{"formula": "InGaSe₂", "case": "free-standing 2D crystal", "xc": "PBE+D3(BJ)", "remark": "doubtful", "electron affinity χ [eV]": 4.36}
{"formula": "BiSbTe₃", "case": "free-standing 2D crystal", "xc": "PBE+D3", "electron affinity χ [eV]": 4.30}